Simulation summary

r²SCAN on r²SCAN+rVV10 geometries run on CoSi2(111) (bare, Si-Co-Si termination), C atom (bonded to 3 H and N; one of 8 alike) of intact adsorbed Hf(NMe2)4, surface concentration Γ = 0.91 nm⁻² finished: Bader effective charge of carbon in the ground state = 0.29 e, QTAIM charge of C in the presence of the core hole, including the hole's charge = -0.81 e, extra electrons in the adsorbate's Bader volumes with the core hole relative to the ground state (overestimate of charge transfer) = 0.51, initial-state C 1s CLS range over like atoms (max − min) = 0.16 eV
RPBE run on the Ti vacancy on Si/Ti-terminated Mn5Si3-type Ti5Si3(10-11), ideal cut, lowest-energy termination (remark: the same calculation in r2SCAN missed its lab check on pure metals' adatoms; uses lower magnetic states in which it wasn't relaxed; the path runs obliquely to this direction) finished: migration energy Em for motion along [010] = 2.41 eV, Ea of diffusion ∥ [010], formation energy included, stoichiometric crystal at 300 °C = 2.74 eV, diffusion barrier Em perpendicular to [010] = 2.41 eV, activation energy for diffusion perpendicular to [010] (formation + migration), stoichiometric crystal at 300 °C = 2.74 eV
RPBE run on O solute at an asymmetric (9 -5 -4 -3)/(-3 8 -5 -7) boundary (θ = 77°) in HCP Ru, minimum-energy arrangement found, solute density 4.35 atoms nm⁻² (remark: not checked against measurements) finished: average segregation energy per solute atom, referenced to the solute's most stable site in bulk Ru (negative = bound) = -2.29 eV
HSE06 (relaxed in HSE06) run on Cl interstitial in 1:2:1 (In:Ga:Zn) amorphous In-Ga-Zn oxide, mean over sites, EF = Ec, versus ½Cl2 (remark: a learned potential made the glass; not checked against measurements) finished: energy of formation for charge state -1 = -0.94 eV
ωB97M-V//ωB97X-D3(BJ) run on the gas-phase dissociative electron attachment e⁻ + LaHEt2 → LaHEt + C2H5⁻ (remark: not checked against measurements) finished: 0 K thermochemical threshold energy = 3.00 eV
r²SCAN+rVV10 run on amorphous SiO2 with 4.1 OH per nm², reaction [C6H4N3]* + Ru(EtCp)2 → EtCp* + [C6H4N3]Ru(EtCp) (Ru(EtCp)2 = bis(ethylcyclopentadienyl)ruthenium) at a full inhibitor layer of benzotriazole (bound by benzotriazole + OH* → C6H4N3* + H2O; 2.1 per nm²), less one molecule per cell,, 1.45 nm² cell (remark: not checked against measurements; one patch of a glass that a learned potential made; the reference layer relaxed to a lower form; the separated products may be too high; the slab has a lower form) finished: reaction energy from the separated reactants to the separated products = 2.76 eV
r²SCAN with spin–orbit coupling run on LaIrP (space group I41md, tetragonal), DFT-r2SCAN optimised crystal structure finished: a-axis ρ₀λ figure of merit in the constant-mean-free-path approximation = 18.7 ×10⁻¹⁶ Ω m², (ρ₀λ)_c, constant mean free path = 25.8 ×10⁻¹⁶ Ω m², ρλ (constant λ, from direction-averaged σ) = 20.6 ×10⁻¹⁶ Ω m²
ωB97M-V//ωB97X-D3(BJ) run on the gas-phase dissociative electron attachment e⁻ + CCl2Br2 → CCl2Br + Br⁻ (remark: not checked against measurements) finished: 0 K thermochemical threshold energy = -1.03 eV
transition-state theory on r²SCAN+rVV10 run on bare Cu(111), reaction [C5H9O2]* + HfCp(NMe2)3 → NMe2* + [C5H9O2]Hf(C5H5)(NMe2)2* (HfCp(NMe2)3 = (cyclopentadienyl)tris(dimethylamido)hafnium) at a full inhibitor layer of pivalic acid (bound by tBuCOOH → C5H9O2* + ½ H2; 3.4 per nm²), 1.48 nm² cell, gas at 10 Pa (remark: not checked against measurements; a higher saddle may lie on the way; a surface atom is drawn up, over an unknown barrier; an unconfirmed saddle; with estimated vibrations) finished: log10 of the net turnover frequency in s⁻¹ at 150 °C, neglecting competing reactions = -22.9, log10 of the net turnover frequency in s⁻¹ at 250 °C, neglecting competing reactions = -19.0, log10 of the net turnover frequency in s⁻¹ at 350 °C, neglecting competing reactions = -16.4
rev-vdW-DF2 run on NH3 adsorbed on Si/Ti-terminated C54-TiSi2(131) (axes a < b < c) (remark: this method missed its lab check on binding energies) finished: harmonic free energy of adsorption at 10 Pa and 200 °C = -0.36 eV, harmonic free energy of adsorption at 10 Pa and 300 °C = -0.16 eV, harmonic free energy of adsorption at 10 Pa and 400 °C = 0.05 eV
RPBE run on the Pd adatom on Pd/Si-terminated Fe2P-type Pd2Si(0001), ideal cut, lowest-energy termination (remark: the same calculation in r2SCAN missed its lab check on pure metals' adatoms; the crystal distorts easily, so it may depend on the cell) finished: activation energy for migration = 0.40 eV, Q (E_f + Em) for the stoichiometric crystal at 300 °C = 0.91 eV
HSE06-D3(BJ)//r²SCAN+rVV10 run on amorphous Si3N4 surface with 4.3 F/nm² and 4.3 NH/nm², etch step (*N)2SiF2 + HF(g) + NH3(g) → (*N)SiF3 + *NH + NH3(g) (HF breaking the Si-N back bond, with NH3 as the proton's relay; once the site has reacted with 1 HF), attack on the 1.72 Å bond of the Si with pre-reaction bonds to F (1.58, 1.58 Å) and N (1.72, 1.74 Å), in a cell of 1.16 nm² (remark: not checked against measurements; a better way to the gas may need less; its edge-sharing tetrahedra may be unusually reactive; one patch of a glass that a learned potential made; one site of one small amorphous model; the surface is metastable, as it has a lower form) finished: E_des of the gaseous product = 0.42 eV
r²SCAN+rVV10 run on TiN (100), bare, WCl5 adsorbed on a full inhibitor layer of aniline (bound by aniline → C6H6N* + ½ H2; 4.5 per nm²), 1.78 nm² surface unit cell (remark: its electronic state is in doubt; the adsorbed precursor is ionized, so this holds only at about one per cell) finished: shortest distance from the molecule's Cl to an inhibitor's H = 2.71 Å, vertical distance of the precursor's W above the undisturbed layer's highest heavy atom = 3.6 Å, total Bader charge of the adsorbed molecule = -0.47 e
LC-ωPBE-D3(BJ)/SMD//B3LYP-D4 run on the aqueous oxidation of the Si-Si bond of Si(SiH3)2(OH)-SiH3 (a cluster model of silicon) by HO2⁻, 1 further explicit water, etchant at 1 mol/L, multistep oxidation (remark: this method missed its lab check; the vibrations don't confirm a saddle; with so few waters the separated reactants lie too high, so the etchant seems too reactive) finished: Gibbs free energy of TS2 (Si–O formation, Si–Si and O–O cleavage, H transfer) relative to the separated reactants at 25 °C = 21.8 kJ/mol
DFT-r2SCAN run on V_O near the Al2O3/Si(001) interface, interface 1: Al2O3/top Si(001) face, depth into amorphous Al2O3: 5.4 Å, site coordination: 4 Al (remark: one site in one model; not converged with the cell's size; a lower structure may be missing; the same calculation in HSE06 missed its lab check) finished: effective correlation energy U (negative for negative-U behavior), charge state +1 = -0.83 eV
TASK on r²SCAN geometries run on Br-doped SnO2 (P42/mnm, 3.12% of O sites substituted, 1.7×10²¹ cm⁻³), periodic array of neutral dopants, at the undoped r2SCAN lattice, site symmetry m, no spin-orbit coupling (remark: not checked against measurements; another form is close in energy, and other methods may prefer it) finished: Fermi level position above the CBM (pristine host, same electron density, compensating jellium) = 1.505 eV
r²SCAN + T-matrix and Boltzmann transport run on cubic boron monoarsenide, C_As center, q = -1, defect density 1×10²⁰ cm⁻³, without phonon-carrier scattering (remark: this method missed its lab check on dopants that give free carriers) finished: lattice thermal conductivity κL at 300 K for a boundary mean free path of 20 nm = 19.5 W m⁻¹ K⁻¹, lattice thermal conductivity κL at 300 K for a boundary mean free path of 100 nm = 56.4 W m⁻¹ K⁻¹, lattice thermal conductivity κL at 300 K for a boundary mean free path of 1000 nm = 131 W m⁻¹ K⁻¹
LAK on r²SCAN geometries run on amorphous Ga-Zn oxide (Ga:Zn = 1:2), O atom (bonded to 1 Ga and 2 Zn; 3.07 Å from the defect) at interstitial H (charge +1; as a hydroxyl; nearest metals Ga at 2.4 Å, Zn at 2.5 Å, Zn at 2.6 Å, Ga at 2.8 Å and Zn at 3.1 Å) (remark: such values missed their lab check; a learned potential made the glass) finished: nuclear quadrupole coupling constant C_Q of ¹⁷O = 4.63 MHz
ωB97M-V/C-PCM//B3LYP-D4 run on Si–N bond-breaking reaction between HF and Si(NHSiH3)2(OH)-NHSiH3 (silicon nitride in the cluster approximation) under aqueous conditions, 1 M etchant, 3 more waters treated explicitly, associative channel (remark: this method missed its lab check; the change with temperature is unreliable; ωB97M-V's Si-N barriers are far below those from measured etch rates) finished: log10 of the reaction rate per bond in 1/s from the Eyring equation at 80 °C with 1 M etchant = 3.2
DFT-HSE06 run on O-vacancy defect near the interface of an amorphous HfO2 film on amorphous In3GaZn2O8, depth in a-In3GaZn2O8 = 2.9 Å, relative to interface 1 (remark: one site in one model; one charge is only metastable; the glass itself may hold the carrier; this method missed its lab check) finished: +1/0 trap level above the valence band edge of amorphous In3GaZn2O8 = 2.33 eV
a mean-field microkinetic model on rev-vdW-DF2 (worse than guessing on published processes) run on Mo thermal ALD on Mo(110) with Mo(CH2CHCHCH2)3 as the precursor and N2H4 as the co-reactant, doses: 10 Pa for 2 s then 100 Pa for 10 s, with 5 s purges (remark: this model missed its lab check; the precursor already loosens a ligand as it lands; the model has no sink for the precursor's carbon, so any that stays limits growth; saturation is unsure, as dense layers rebuild the surface; self-limited growth, with solid C favoured) finished: net GPC (Mo, 400 °C) = 0.20 atoms/nm²
TASK on r²SCAN+rVV10 geometries run on 2H-MoSe2:As (P63/mmc, [As] = 5.0×10²⁰ cm⁻³, 1.56% of Se sites), bulk layered host at its undoped r2SCAN+rVV10 lattice constants, regularly spaced neutral dopants, without spin-orbit effects (remark: the same calculation in HSE06 missed its lab check; the sampled k-points may miss some valleys) finished: m*_opt (holes) = 1.02 m_e, intraband plasma frequency = 0.827 eV
LDA on r²SCAN+rVV10 geometries run on I41/amd TiO2 (anatase) as a freestanding (100) slab 8 cation layers thick, 2×1 supercell, 4 HCl adsorbed on each surface per 72 Å² cell (remark: not checked against measurements; these methods wrongly put other TiO2 phases below rutile) finished: energy relative to bulk rutile (P42/mnm) and isolated HCl at 0 K = -125.1 meV per cation, parent-crystal energy referenced to the bulk P42/mnm rutile phase = -35.8 meV per cation
r²SCAN + a Boltzmann size-effect model run on epsilon-dititanium nitride, (101)-oriented single crystal, current direction [010], completely diffuse boundary scattering at the surfaces (remark: not checked against measurements; its bulk resistivity comes from a calculation that missed its lab check) finished: 295 K resistivity of a square nanowire, 5 nm × 5 nm cross-section = 79.6 μΩ cm, 295 K resistivity of a square nanowire, 10 nm × 10 nm cross-section = 57.9 μΩ cm, 295 K resistivity of a square nanowire, 20 nm × 20 nm cross-section = 47.2 μΩ cm